monoclinic Nb$_3$Rh$_7$ intermetallic (C2/m), (100) surface plane, 6.9 Å thick | GGA-PBEsol | near-Fermi-level density of states (DOS, window half-width ≈ 0.2 eV) 0.769 states/eV per atom
hexagonal zirconium ruthenium phosphide (ZrRu$_6$P$_4$) (P$\bar{6}$m2) | AM05 | near-Fermi-level density of states (DOS, window half-width ≈ 0.4 eV) 0.392 states/eV per atom
tetragonal MoIrCo$_3$Ni$_3$ intermetallic (P$\bar{4}$m2), Fe$_\text{Ni}$ defect (next to 4 Co, 4 Ir and 4 Ni), 1 in every 12 substituted | PET-OMat-S (machine-learned potential) | energy of substitution -0.3 eV
Cu6Zn5Ge (P2/m), neutral N interstitial, 24-atom cell | r²SCAN | near-Fermi-level density of states (DOS, window half-width ≈ 0.4 eV) 0.236 states/eV per atom
rhombohedral La$_3$SeO$_3$ (R$\bar{3}$) | WC | computed width of the largest electronic gap close to E$_F$ 2.221 eV | computed energy separation between the highest filled and lowest empty states 0.082 eV
In2PAs (Cm) | r2SCAN+D3(BJ)-ATM (remark: doubtful: it includes the strain energy of another functional's geometry) | ΔE$_f$ -0.4 eV atom⁻¹
YIrPtSi2 (P4/nmm), (100) surface, 10.2 Å film | optB88-vdW (remark: doubtful: it includes the strain energy of another functional's geometry) | surface energy per unit area 1.8 J/m^2
hexagonal magnesium rhodium silicide (Mg$_2$RhSi) (P6$_3$/mmc), V$_\text{Rh}^{×}$ defect, 32-atom simulation cell, with respect to the elemental phases | GGA-PBEsol (remark: doubtful) | E$_{form}$ 3.6 eV
Nb$_2$SC MAX phase, Te$_\text{S}$ defect, 1 in every 8 substituted | r²SCAN | energy of substitution 2.7 eV
tetragonal Ba$_2$Pb$_6$Se$_5$S$_3$ (I4/mmm) | GGA-PBEsol (remark: doubtful: the cell and its end members may not have kept one structure) | mixing enthalpy with respect to P4/mmm BaPb$_3$S$_4$ and P4/mmm BaPb$_3$Se$_4$ 11.69 meV atom⁻¹
monoclinic CuInSTe (Cc), (010) surface plane, 4.1 Å thick | HSE | computed smallest direct gap 2.240 eV
monoclinic Mn$_2$CoIrNi$_5$ intermetallic (Cm) | DFT-LDA (remark: doubtful: it includes the strain energy of another functional's geometry) | mixing enthalpy with respect to C2/m Mn$_2$Co$_2$Ni$_5$ and C2/m Mn$_2$Ir$_2$Ni$_5$ 13.28 meV atom⁻¹
cubic barium aluminum tantalum oxide (Ba$_2$AlTaO$_6$) (Fm$\bar{3}$m), Nb$_\text{Ta}$ defect, 1 in every 4 substituted | r²SCAN | unit cell dimension a 7.974 angstrom | average of the 6 shortest interatomic distances from the doping site 2.013 angstrom | relative change in mean atomic volume 0.021 %
A15 Nb$_3$Ir, Fe$_\text{Ir}$ defect, 1 in every 8 substituted | HSE | near-Fermi-level density of states (DOS, window half-width ≈ 0.4 eV) 0.455 states/eV per atom
AgCuAu2Sn2 (Cmme), (110) surface, 8.0 Å film | HSE | work function Φ 4.5 eV
Mg8RhAu3 (C2/m) | PET-MAD-S 1.6 (machine-learned potential) | bulk elastic modulus 72 GPa
FrInO2 (I-42d), (110) surface, 15.7 Å film | r²SCAN | surface energy per unit area 0.8 J/m^2
PuB12 (Fm-3m), (001) surface, 3.7 Å film | GGA-PBEsol | near-Fermi-level density of states (DOS, window half-width ≈ 0.2 eV) 0.619 states/eV per atom | spin polarization near the Fermi level 44.49 % | maximum atom-resolved spin moment 4.456 μ_B
Rb2NaMnH6 (P-3m1), (11-20) surface, 11.9 Å film | TASK | maximum atom-resolved spin moment 3.800 μ_B
monoclinic La$_3$YPt$_8$ intermetallic (Cm), Ca$_\text{La}$ defect (next to 4 La and 12 Pt), 1 in every 9 substituted | r²SCAN | unit cell dimension a 9.514 angstrom | unit-cell edge length b 5.492 angstrom | unit-cell parameter c 9.512 angstrom | average of the 16 shortest interatomic distances from the doping site 3.251 angstrom | relative change in mean atomic volume -0.479 %
BaSrPt (P3m1) | SevenNet-0 (machine-learned potential) (remark: without LO-TO splitting) | top zone-centre optical mode 100 cm⁻¹
Zr2AuAl2 (P4/mbm), Pt substituting for Au, 1 in 8 | N12 (remark: doubtful: it includes the strain energy of another functional's geometry) | energy of substitution -1.1 eV
Mg5Bi (P-62m), (10-10) surface, 4.8 Å film | AM05 (remark: doubtful) | near-Fermi-level density of states (DOS, window half-width ≈ 0.2 eV) 0.772 states/eV per atom
tetragonal tungsten silicide (W$_2$Si) (I4/mcm), V$_\text{W}^{×}$ defect, in the silicon-rich limit, using a cell of 24 atoms | r²SCAN | E$_{form}$ 1.6 eV
Sc6PtSe2 (P-62m), (10-10) surface, 12.9 Å film | HSE (remark: doubtful: it includes the strain energy of another functional's geometry) | surface energy per unit area 0.7 J/m^2
orthorhombic magnesium rhodium boride (MgRh$_3$B) (Amm2), V$_\text{Mg}^{×}$ defect, 30-atom simulation cell, with respect to the elemental phases | r2SCAN+SOC (remark: doubtful: it includes the strain energy of another functional's geometry) | E$_{form}$ 2.3 eV
LaNiCu2 (R3m), neutral Cu vacancy (10-fold site), 32-atom cell | GGA-PBEsol | near-Fermi-level density of states (DOS, window half-width ≈ 0.4 eV) 0.606 states/eV per atom
monoclinic Zr4TeSSe6 (Pm) | PET-OMAD-S+D3(BJ) (machine-learned potential) | bulk elastic modulus 42 GPa
triclinic indium gallium arsenide (In$_5$Ga$_2$As$_7$) (P1), V$_\text{Ga}^{×}$ defect (site 2 of 2), 28-atom simulation cell, with respect to the elemental phases | GGA-PBEsol | E$_{form}$ 3.1 eV
trigonal ordered Sc$_{0.5}$In$_{0.5}$N (P3m1), Ge$_\text{Sc}$ defect (site 1 of 3), 1 in every 9 substituted | r²SCAN (remark: doubtful) | total magnetic moment per cell 0.125 μ_B | maximum atom-resolved spin moment 0.031 μ_B
Mg$_2$Ni$_3$Si Laves phase | SCAN | near-Fermi-level density of states (DOS, window half-width ≈ 0.4 eV) 0.412 states/eV per atom
triclinic indium gallium aluminum arsenide (In$_3$Ga$_3$AlAs$_7$) (P1), As$_\text{In}^{×}$ defect (site 2 of 3), 28-atom simulation cell, with respect to the elemental phases | r2SCAN+D4 (remark: doubtful: it includes the strain energy of another functional's geometry) | E$_{form}$ 2.1 eV